DFT results

SrAg$_2$NpBr$_8$ in P$\bar{1}$, No. 2 was studied in r²SCAN+U, where its electric field gradient (EFG) V$_{zz}$ at silver nuclei equals -7.01 ×10²¹ V/m², its EFG asymmetry (Ag) equals 0.64, its electric field gradient (EFG) V$_{zz}$ at strontium nuclei equals 4.77 ×10²¹ V/m², its EFG asymmetry (Sr) equals 0.78, its magnitude of e²qQ/h at the Sr site equals 35.2 MHz and its frequency of the uppermost Sr NQR line equals 5.56 MHz.